Simulation summary

Q: What does DFT-PBEsol give for the (010) surface of ordered In₀.₄Al₀.₆As (Cm, monoclinic) (film 8.3 angstroms in thickness)?
A: The electron affinity is 4.14 eV.

Task: estimate the DFT (LDA) result for the (100) surface of baryte (barium sulfate) (film 13.3 angstroms in thickness).
Answer: electron affinity 0.91 eV

Q: What does DFT (LDA) give for a (10-10) surface slab of rubidium oxide (thickness: approx. 14 Å)?
A: The electron affinity is 1.93 eV.

Task: estimate the DFT-r2SCAN result for the (11-20) surface of K₆AsBi (P-6m2, hexagonal) (film 8.9 angstroms in thickness).
Answer: electron affinity 2.61 eV

Q: What does DFT-HSE06 give for the (100) surface of Ga₂BAs₂Sb (Imm2, orthorhombic) (film 5.8 angstroms in thickness)?
A: The electron affinity is 4.74 eV.

Q: What does DFT-PBEsol give for the (001) surface of GeO2 (C2/m) (19.6 Å film)?
A: The electron affinity is 5.91 eV.

Task: estimate the DFT-PBEsol result for the (11-20) surface of InGa4As3Sb2 (R3m) (4.2 Å film).
Answer: electron affinity 3.81 eV

Task: estimate the DFT-HSE06 result for the (001) surface of HfVO₄ (P2₁/c, monoclinic) (film 9.7 angstroms in thickness).
Answer: electron affinity 4.61 eV

Task: estimate the r²SCAN+rVV10 result for the (110) surface of Pb₄GeTe₅ (I4, tetragonal) (film 14.2 angstroms in thickness).
Answer: electron affinity 3.33 eV

Task: estimate the BLYP result for the (001) surface of alumina (P2₁/c, monoclinic) (film 7.5 angstroms in thickness).
Answer: electron affinity 3.74 eV
Experiment gives Al2O3 (phase not stated) an electron affinity of 1.92 eV.

Q: What does DFT (LDA) give for the (100) surface of MgHg₂Se₃ (Imm2, orthorhombic) (film 8.6 angstroms in thickness)?
A: The electron affinity is 4.68 eV.

Task: estimate the DFT-HSE06 result for a (110) film of ScCuSe2 (about 11 Å thick (on the ordered crystal's own axes)).
Answer: electron affinity 3.94 eV